formula; symmetry; case; method; four phonon percent of heat carrying phonons scattering; tunnelling percent of conductivity
SrMo3O6(PO4)2; No. 11; for T = 300 K; r2SCAN+U; 10; 18
CaB2S4; No. 60; for T = 300 K; r²SCAN; 11; 16
quadruple perovskite SrCu3Sn4O12; -; for T = 300 K; r²SCAN; 4; 3